| compound | symmetry | system | functional | remark | result |
|---|---|---|---|---|---|
| wurtzite GaN | P63mc | P on N's site next to interstitial H, charge +1, Cs symmetry, local vibrational mode: the 2nd highest of 6 found about its light atoms, a bend or wag of H across its bond to N | r²SCAN | the structure may be metastable in r2SCAN | fraction of the mode's kinetic energy localized on the defect's H atom 0.94; fraction of the mode's kinetic energy on one N atom 1.02 Å from the defect H atom 0.05; vibration angle of the defect's H atom with respect to the c-axis 71 deg |
| diamond cubic Si | Fd-3m | C on Si's site next to interstitial N, charge -1, Cs symmetry, local vibrational mode: the 2nd highest of 5 | r²SCAN | - | fraction of the mode's kinetic energy localized on the defect's C atom 0.72; squared amplitude of the normalized mass-weighted eigenvector on a Si atom 1.63 Å from the defect N 0.11; squared amplitude of the normalized mass-weighted eigenvector on a Si atom 1.94 Å from the defect C 0.07; fraction of the mode's kinetic energy localized on the defect's N atom 0.04; squared amplitude of the normalized mass-weighted eigenvector on a Si atom 1.65 Å from the defect N 0.03; angular deviation from ⟨110⟩ of the motion of the carbon atom in the defect 18 deg |
| α-quartz silica | P3_221, No. 154 | As–N complex (As_Si–N_O), charge +1, C1 symmetry, local vibrational mode: the only one, an asymmetric Si-N-As stretch, in a phonon gap | r²SCAN | - | fraction of the mode's kinetic energy localized on the defect's N atom 0.75; squared amplitude of the normalized mass-weighted eigenvector on a Si atom 1.76 Å from the defect N 0.10; fraction of the mode's kinetic energy on one As atom 1.76 Å from the defect N atom 0.06; vibration angle of the defect's N atom with respect to the c-axis 54 deg |
| 4H-SiC | P63mc | C on Si's site, 4H polytype, charge 0, C3v symmetry, local vibrational mode: the highest of 3, mostly of atoms other than the defect's C, in a phonon gap | r²SCAN | - | kinetic-energy fraction of the mode carried by the higher-contributing of 2 C atoms 1.68 Å from the defect's C 0.17; fraction of the mode's kinetic energy on one C atom 1.67 Å from the defect C atom 0.14; fraction of the mode's kinetic energy on one C atom 1.69 Å from the defect C atom 0.12; mode KE fraction on a C neighbor at 1.68 Å from the defect C (lower value of 2 such neighbors) 0.10 |
| beta-Si3N4 | P63/m | Mg on Si's site next to Si on N's site, charge -2, C1 but nearly Cs symmetry, local vibrational mode: the 3rd highest of 4 found about its light atoms, mostly of atoms other than the defect's Mg | r²SCAN | further local modes may be missing; may lie within the host's longitudinal optical band | fraction of the mode's kinetic energy on an N atom 1.94 Å from the defect's Mg (larger fraction of 2 such atoms) 0.47; proportion of the vibrational mode's kinetic energy carried by an N neighbour 1.94 Å away from the Mg of the defect (lesser share of 2 such neighbours) 0.27; largest single-atom fractional contribution to the kinetic energy of the mode among 3 nearby silicon atoms 0.06; squared amplitude of the normalised mass-weighted eigenvector on a nearby Si atom (2nd largest value among 3 such atoms) 0.04; squared amplitude of the normalized mass-weighted eigenvector on a nearby Si atom (3rd largest value among 3 such atoms) 0.03 |
| ferroelectric orthorhombic hafnium oxide | - | Si–Si complex (Si_Hf–Si_Hf), charge 0, C1 symmetry, local vibrational mode: the highest of 2 found about its light atoms, mostly of atoms other than the defect's Si and Si | r²SCAN | - | fraction of the mode's kinetic energy on one O atom 1.72 Å from the defect Si atom 0.53; fraction of the mode's kinetic energy on one O atom 1.86 Å from the defect Si atom 0.19; kinetic energy distribution (KED) fraction for one oxygen atom in the vicinity of the defect 0.07; proportion of the vibrational mode's kinetic energy carried by the defect Si with the smaller separation from its closest O 0.05; fraction of the mode's kinetic energy on one O atom 1.71 Å from the defect Si atom 0.02 |
| bixbyite indium oxide | - | C–C complex (C_O–C_O), charge +4, C1 symmetry, local vibrational mode: the 5th highest of 6 found about its light atoms, shared by the defect's C and C | r²SCAN | further local modes may be missing | kinetic energy distribution (KED) fraction of the mode for the defect C nearest O 0.41; fraction of the mode's kinetic energy localized on the defect's C atom nearest to C 0.39; fraction of the mode's kinetic energy on an O atom 1.34 Å from the defect's C (larger fraction of 2 such atoms) 0.10; proportion of the vibrational mode's kinetic energy carried by an O neighbour 1.34 Å away from the C of the defect (lesser share of 2 such neighbours) 0.08; tilt of the mode eigenvector away from a ⟨111⟩ direction at the defect C closest to O 7 deg |